DFT results

| Compound | Method | Remark | ΔE for adatom–surface atom exchange [eV] |
|---|---|---|---|
| single Ru adatom on the Cu_0.75Pb_0.25 top layer of Cu(111) | r2SCAN+rVV10 | the adatom is metastable, as it's lower once it enters or rearranges the surface; functionals disagree on its spin; the added element's arrangement is assumed | -0.746 |
| isolated Co adatom on a pseudomorphic Ti monolayer on Ta(110) | DFT-PBEsol | the program warned about an electronic state; functionals disagree on its spin; the added element's arrangement is assumed | -0.590 |
| single Mo adatom on the W_0.75Pd_0.25 top layer of W(110) | r2SCAN+rVV10 | the added element's arrangement is assumed | -1.739 |